Calculated properties

Compound & Space group & System & Functional & Remark & E_vac − E_F [eV] \\
\hline
InZnHf₂ (110) surface & P4/mmm, tetragonal & 6.4 Å thick & r2SCAN+SOC & - & 3.90 \\
VRh & P4/mmm & (110) surface, 3.8 Å film & r2SCAN+rVV10 & - & 4.60 \\
In₂ZnSe₄ & P3m1, trigonal & ultrathin sheet, N = 2 layers & r2SCAN+D3(BJ) & doubtful: the k-mesh, or the interpolation on it, may be too coarse & 6.79 \\
GaIn₂Mg₃Ca₃ (101̄0) surface & P6̄2m, hexagonal & 13.7 Å thick & r²SCAN & - & 3.18 \\
CuAuPd₃ (001) surface & C2/c, monoclinic & 8.9 Å thick & r²SCAN & - & 5.21 \\
Ga₂Ni₃Mn (101̄0) surface & P3̄m1, trigonal & 10.5 Å thick & HSE & doubtful & 4.58 \\
Mg₄Sr (110) surface & I4/m, tetragonal & 15.2 Å thick & r2SCAN+SOC & - & 3.76 \\
Cu₂PdY₃Mg₃ (101̄0) surface & P6̄2m, hexagonal & 6.4 Å thick & GGA-PBEsol & - & 3.06 \\
GaNi₂P (010) surface & P2₁/c, monoclinic & 8.4 Å thick & BEEF-vdW & - & 4.96 \\
AgLa₂Si (010) surface & P2₁/m, monoclinic & 8.8 Å thick & mBEEF & - & 2.87 \\
B₄P₂AsSb (112̄0) surface & R3m, rhombohedral & 5.1 Å thick & LDA & doubtful & 5.58 \\
BiSn₅Se₆ (010) surface & C2/m, monoclinic & 12.4 Å thick & r²SCAN & - & 3.69 \\
Ta₂HfTe₆ & C2/m, monoclinic & ultrathin sheet, layer count 1 & r2SCAN+D3(BJ) & - & 4.67 \\
Nb₂TaHfS₈ & - & Te substitutional on S (next to 2 Nb and 1 Ta) in a sheet, 1/24 substitution & rMS-RPBEl & doubtful & 5.28 \\
Sn₂Zn₂LaMg₂ & - & film with its surfaces parallel to the (112̄0) planes, roughly 9 angstroms thick, using the ordered phase's crystallographic axes & GGA-PBEsol & - & 3.89 \\
CuMgCa (100) surface & P4/nmm, tetragonal & 16.9 Å thick & LDA & - & 3.26 \\